Simulation summary

Formula	Space group	System	Method	Result
Nb2W3Mo4	#164	(0001) plane strained biaxially by -1%	r2SCAN meta-GGA	unit-cell parameter a 4.447 Å; c-axis length 8.416 Å; mass density 12.92 g cm⁻³; average distance from each atom to its closest neighbor 2.720 Å; shortest W–neighbor distance in the first coordination shell 2.711 Å; maximum first-shell W–neighbour separation r_max 3.174 Å
Mg6ZnO7	#166	external pressure of 2 GPa	r2SCAN meta-GGA	unit-cell parameter a 2.964 Å; c-axis length 50.80 Å; mass density 4.165 g cm⁻³; average distance from each atom to its closest neighbor 2.091 Å; shortest O–neighbor distance in the first coordination shell 2.078 Å; maximum first-shell O–neighbour separation r_max 2.127 Å